CH3CH(CH3)NCH2 adsorbed on Al/Co-terminated CoAl(110); rev-vdW-DF2; r_max(C–N), adsorbate-internal bonds 1.49 Å; longest intra-adsorbate C-C bond length 1.53 Å